Computed values

When Sb2AsTe (space group R-3m) is calculated with PBEsol + SOC, the plasma energy ħω_p is 9.0 eV, the RMS Fermi speed is 1.17 ×10⁶ m/s, the ω_log is 7.8 meV, the ħω̄_2 is 10 meV, the λ⟨ω²⟩ is 110 meV² and the phonon energy ħω where cumulative λ(ω) reaches λ/2 is 9.5 meV.
We ran PBEsol + SOC on IrAuSn2 (space group #164) and found that its plasma frequency along the a axis is 6.9 eV and its Drude plasma energy ħω_p in the c direction is 4.2 eV.
When Rh2CuB (space group #63) is calculated with DFT (r2SCAN), the plasma energy ħω_p is 4.6 eV, the RMS Fermi speed is 0.38 ×10⁶ m/s, the density of states at the Fermi level for both spins is 0.67 per eV per atom, the total e–ph coupling constant is 0.25, the transport e-ph coupling strength (λtr) is 0.27 and the λtr-weighted median phonon energy is 19 meV.
When Ni3B (space group #62) is calculated with DFT (r2SCAN), the plasma frequency along the a axis is 2.9 eV, the b-axis plasma energy is 3.9 eV and the Drude plasma energy ħω_p in the c direction is 3.9 eV.
We ran DFT (r2SCAN) on CsCl-type LuCd and found that its plasma energy ħω_p is 5.1 eV, its RMS Fermi speed is 0.64 ×10⁶ m/s, its ω_log is 10 meV, its ħω̄_2 is 12 meV, its λ⟨ω²⟩ is 38 meV² and its phonon energy ħω where cumulative λ(ω) reaches λ/2 is 12 meV.
When BaRhPdSn2 (space group #129) is calculated with DFT (r2SCAN), the plasma frequency along the a axis is 4.4 eV and the Drude plasma energy ħω_p in the c direction is 3.0 eV.
We ran DFT (r2SCAN) on CrB-type WB and found that its plasma frequency along the a axis is 6.6 eV, its b-axis plasma energy is 7.4 eV and its Drude plasma energy ħω_p in the c direction is 8.2 eV.
We ran DFT (r2SCAN) on Sr2CuO4 (space group #139) and found that its plasma frequency along the a axis is 4.1 eV and its Drude plasma energy ħω_p in the c direction is 0.61 eV.